Formula & System & Functional & Remark & Result \\
\hline
reaction of F⁻ in water that breaks the Si-O bond of Si(CH$_{2}$Cl)(CH$_{3}$)$_{2}$-OSiH$_{3}$ (cluster model of a silylated oxide or low-k film) & 3 further explicit waters, etchant at 1 mol/L, associative path & PBE0-D3(BJ)/SMD//B3LYP-D4 & this method missed its lab check; the change with temperature is unreliable & base-10 logarithm of the per-bond Eyring rate in s⁻¹ at 80 °C and an etchant concentration of 1 mol L⁻¹ -2.0 \\
cassiterite (SnO$_{2}$) & substitutional Ti impurity at the Sn site, net spin 1 μB at charge +1 and 0 μB at charge 0 & HISS + one-dimensional multiphonon theory with HSE06 coupling & other routes probably dominate; such values missed their lab check badly, and real capture can be far faster & direct multiphonon-emission cross section for conduction-band electron capture at 300 K, q = +1 2.5e-24 cm² \\
a Ge dangling bond (backed by three Ge) near the interface of HfO2 on Ge(001) & 0.7 Å into the Ge from interface 2, the lower (001) face of Ge against HfO2, total charge 0, reaction: Ge-H + H′2 → Ge-H′ + HH′ & RPBE & one path at one site in one model; an end point may not be fully relaxed; not checked against measurements & relative energy of the final state (zero = neutral passivated site alone + H$_{2}$ gas) 0.34 eV \\
H-terminated Si$_{0.5}$Ge$_{0.5}$(100)-(2×1) (one H per dimer atom) & Al atom (in C6H18AlN3; bonded to 3 N, and to Ge of the surface) of reacted Al(NMe2)3 (inserted into a surface Ge-Si bond), coverage 0.82 per nm² & HSE06 ΔSCF on r²SCAN+rVV10 geometries & not checked against measurements; one random arrangement of the alloy; other products may be lower & core-level Al 2p3/2 binding-energy shift (relative to Al bonded to 3 N in gaseous Al(NMe2)3) -1.09 eV \\
pristine Al-O bond near the interface of amorphous Al$_{2}$O$_{3}$ on one-layer MoS$_{2}$ & 2.1 Å into the amorphous Al2O3 from interface 1, total charge 0, reaction: Al-O + H2 → Al-H + H-O & HSE06+D3(BJ) + transition-state theory with a kT/h prefactor & one path at one site in one model; may include a change elsewhere in the stack; not checked against measurements & log10 of the forward rate constant (s⁻¹) from the ZPE-corrected barrier at 125 °C -8.1; log10 of the forward rate constant (s⁻¹) from the ZPE-corrected barrier at 400 °C 0.7 \\
amorphous indium gallium zinc oxide with an atomic ratio of In:Ga:Zn = 1:3:6 & O atom (bonded to 1 Ga and 3 Zn; 3.09 Å from the defect) at an O vacancy (charge 0; the missing O was bonded to 1 Ga and 3 Zn; nearest metals Zn at 1.5 Å, Ga at 2.2 Å, Zn at 2.4 Å, Zn at 2.6 Å and Ga at 3.1 Å) & HSE06 on r²SCAN geometries & such values missed their lab check; a learned potential made the glass; it may ionize in a larger cell & C_Q(¹⁷O) 4.14 MHz \\
non-crystalline In-Zn oxide of metal composition In:Zn = 1:3 & Zn atom (neighbours O at 1.94, 1.96 and 1.97 Å; H at 1.69 Å; nearest metal Zn at 2.66 Å; 1.69 Å from the defect) at an O vacancy holding two H (charge 0; as two H on metals; the missing O was bonded to 1 In and 3 Zn; nearest metals In at 2.0 Å, Zn at 2.1 Å, Zn at 2.1 Å, Zn at 2.3 Å and In at 3.3 Å) & r²SCAN & such values missed their lab check; a learned potential made the glass & ⁶⁷Zn quadrupole coupling constant (C_Q) -12.8 MHz; η (EFG) 0.75 \\
otherwise clean GaAs(001)-β2(2×4) & reaction H2(g) + CH3* → H* + CH4(g) (exchange with a surface group; the molecule's H atom bonds to the surface group's C atom, and the rest of the molecule stays on the surface) at a surface Ga atom at the trench's edge, a neighbouring As bears H, 2.55 nm² cell & rev-vdW-DF2//r²SCAN+rVV10 & not checked against measurements & net reaction energy including product desorption, from separated reactants to separated products 0.20 eV; best-site reaction energy including product desorption, from separated reactants to separated products (best of the sites found) -0.24 eV; energy of the adsorbed products relative to the separated reactants, before desorption 0.02 eV \\
Tm-doped polar orthorhombic Hf$_{0.5}$Zr$_{0.5}$O$_{2}$ (Pca2₁) with Tm on 6.25% of cation sites and charge-compensating vacancies on 1.56% of O sites & stress-free, one quasi-random Hf15Zr15Tm2O63 cell, single domain, axis 1 the long one and 3 along the polarization as counted from fluorite & r²SCAN+rVV10 & not checked against measurements & d33 -2.3 pm/V; d31 -1.6 pm/V; d32 -2.6 pm/V; d15 -2.1 pm/V; d24 7.5 pm/V; d33,f (clamped film, along c) -3.66 pm/V \\
adsorbate-free W(110) & surface W atom (bonded to 10 W, and to F of the adsorbate; level with the adsorbate-free surface's top heavy atom; one of 3 alike) beside intact adsorbed hexafluorobutadiene, coverage 0.88 per nm² & PBEsol ΔSCF on r²SCAN+rVV10 geometries & its lab check passed, but had no case like this; at best metastable, as a reacted form is lower & BE(W 4f7/2) relative to the Fermi edge with single-line experimental calibration 31.40 eV; W 4f7/2 binding energy shift relative to the substrate peak 0.01 eV \\
interstitial O near the interface of Hf0.5Zr0.5O2/SiO2 on Si(001) & 1.9 Å into the amorphous Hf0.5Zr0.5O2 from interface 3, the second interface of SiO2 with Hf0.5Zr0.5O2, bonded to 1 Hf + 1 O + 1 Zr at charge 0, bonded to 1 Hf + 1 Zr at charge -2, Fermi level at the VBM of Si, against O2 molecules & r²SCAN & one site in one model; includes a wider rearrangement of the stack; the defect moves or rebonds away from this site; not converged with the cell's size; its depth differs with its charge; not checked against measurements & defect formation energy in charge state -2 -2.96 eV \\
Mg-V co-doped h-BN-like AlN (8.33% Mg, 4.17% V of cation sites), constrained to be planar & stress-free, one quasi-random Al42Mg4V2N48 cell & GGA-PBEsol & not checked against measurements & energy above the wurtzite phase 134.6 meV per formula unit \\